{"formula": "rhombohedral Sc2O3", "sg": "R-3c, No. 167", "case": "point defect K_i", "xc": "r2SCAN meta-GGA", "remark": "with one Sc atom pushed out of its site", "intercalation voltage for one added K atom [V]": -5.17, "volume change on inserting one K atom [Å3]": 22.2}